Computed values

Crystal & Space group & System & Theory & Remark & Result \\
\hline
epsilon-InSe & P-6m2 & Hg substituting for In (site 2 of 2), 1 in 16 & vdW-DF-C09 & doubtful: it includes the strain energy of another functional's geometry & substitutional energy 0.87 eV \\
InAlSb2 & R3m & (11-20) surface, 4.5 Å film & HSE06@PBE & - & electron affinity χ 3.45 eV \\